Computed values

1. VCoRhSi (F-43m, no. 216): r²SCAN volume per atom 12 Å³/atom
2. RbNa2AuS2 (C2/c, no. 15): HSE volume per atom 26 Å³/atom
3. CaBeF4 (calcium tetrafluoroberyllate) (I4_1/a, no. 88): r²SCAN volume per atom 11 Å³/atom
4. Mn3Fe2Si3 (P63/mcm): GGA-PBE volume per atom 12 Å³/atom